Simulation summary

PBEsol on rescaled r2SCAN geometries (VASP) gives Mg on Ru's site at the intrinsic stacking fault on (111) in Ru [#225] (remark: not checked against measurements; the reference site may not be converged) an E_seg at the site nearest the fault plane, negative for binding of 0.413 eV and an E_seg at the most stable site near the fault, negative for binding of -0.113 eV.
B2GP-PLYP-D3(BJ)//ωB97X-D3(BJ) gives the reaction GeCl3(O2CH)(g) + e⁻ → GeCl3(g) + O2CH⁻(g) (remark: not checked against measurements) a thermochemical threshold at 0 K of 0.39 eV.
r2SCAN meta-GGA gives an O atom (bonded to 2 In and 2 Ga; to 1 In and 2 Ga without the defect; 3.30 Å from the defect) at an O vacancy (charge 0; the missing O was bonded to 2 In and 1 Ga; nearest metals In at 1.8 Å, In at 2.3 Å, Ga at 3.0 Å, Ga at 3.1 Å and Ga at 3.3 Å) in a-InGaO (In:Ga = 1:1) (remark: such values missed their lab check; a learned potential made the glass; the sign means little, as η is near 1) a C_Q(¹⁷O) of 1.33 MHz and a quadrupole asymmetry parameter η of 0.96.
r2SCAN with semicore states gives an O atom (bonded to 1 In, 1 Ga and 1 Zn at 1.85 to 2.04 Å) in amorphous InGaZnO4 of low density (5.53 g/cm³) (defect-free, quenched sample 5) (remark: such values missed their lab check; a learned potential made the glass; the sign means little, as η is near 1) a C_Q(¹⁷O) of 4.50 MHz.
transition-state theory on optB88-vdW//r2SCAN+rVV10 gives the reaction OctPO3H2 → C8H18O3P* + H* (by C-H scission; OctPO3H2 = octylphosphonic acid) on bare Mo(110) (1.54 nm² cell, gas at 10 Pa) (remark: r2SCAN+rVV10 missed its lab check on sticking probabilities; crowded by its periodic images; with estimated vibrations) a log10(k/s⁻¹) from the adsorbed state at 250 °C of 6.1.
transition-state theory on rev-vdW-DF2//r2SCAN+rVV10 gives HfCl4 adsorbed on a full inhibitor layer of bis(dimethylamino)dimethylsilane (bound by SiMe2(NMe2)2 + H* → SiC4H12N* + C2H7N; 1.8 per nm²) on OH-terminated amorphous Al2O3 (7.2 OH nm⁻²) (10 Pa gas pressure, 1.11 nm² cell) (remark: not checked against measurements; one patch of a glass that a learned potential made; the slab has a lower form; with estimated vibrations) a log10 of the equilibrium site occupancy (fraction of sites) by the intact molecule at 250 °C, neglecting reactions of -5.8.
r2SCAN meta-GGA predicts that oxygen vacancy with 2 incorporated hydrogen atoms near the interface of amorphous HfO2 on amorphous In3GaZn2O8 (in the amorphous In3GaZn2O8, 0.5 Å away from interface 1) (remark: one site in one model; not checked against measurements) has an E_bind(2 H) referenced to free atoms, positive for binding, at EF = EC of a-In3GaZn2O8 of 5.21 eV.
HSE06 on r2SCAN geometries predicts that β-Ga2O3 (C2/m) with Ge on 8.33% of the Ga sites (3.2×10²¹ cm⁻³) (periodic array of neutral dopants, site beside 4 O, at the undoped r2SCAN lattice, site symmetry m, no spin-orbit coupling) (remark: not checked against measurements; another form is close in energy, and other methods may prefer it) has an EF − EC (undoped host with the same number of electrons in jellium) of 2.039 eV.
PBEsol Born charges predicts that the cell's unreacted N-H bonds (2, held in place) around the step N-H* + HfCl4 → N-HfCl3* + HCl on α-cristobalite SiO2(101) with 4.9 NH2 per nm² (1.6 nm² cell) (remark: not checked against measurements; one of several forms of this termination; rough, from few k-points) has a pre-reaction IR intensity summed over their stretching modes, with the field perpendicular to the surface of 10 km/mol.
r2SCAN meta-GGA predicts that the Si-B pair (Si on Cu's site and interstitial B) in Cu [Fm-3m] (108-site supercell, 1.97 Å apart, sharing no host neighbours, B beside 5 Cu) (remark: not checked against measurements; the lone B has another site of nearly the same energy) has an Eb (positive if bound) of -0.121 eV.
B3LYP-D4/C-PCM predicts that the aqueous cleavage of the Si-N bond of Si(NH2)2(OH)-NHSiH3 (a cluster model of silicon nitride) by water (3 further explicit waters, in pure water, associative path) (remark: this method missed its lab check; ωB97M-V's Si-N barriers are far below those from measured etch rates) has a G(top) − G(bottom) at 25 °C for the two points that set the ωB97M-V barrier of 63.2 kJ mol⁻¹.
LAK on r2SCAN geometries gives an O atom (neighbours Ga at 2.01 Å (which has 4 O), In at 2.08 Å (5 O), In at 2.22 Å (6 O), In at 2.31 Å (6 O); 3.12 Å from the defect) at an O vacancy (charge +1; the missing O was bonded to 2 In and 1 Ga; nearest metals Ga at 1.9 Å, In at 2.0 Å, In at 2.7 Å, In at 3.3 Å and In at 3.5 Å) in a-InGaO (In:Ga = 2:1) (remark: not checked against measurements; a learned potential made the glass; it may ionize in a larger cell; this form is never the stable one in HSE06) a ¹⁷O isotropic hyperfine coupling constant of -45.0 MHz, a ¹⁷O hyperfine tensor eigenvalue closest to zero of -35.9 MHz, a principal value of A(¹⁷O) with the second-largest magnitude of -36.2 MHz and a principal ¹⁷O hyperfine coupling constant of largest magnitude of -63.0 MHz.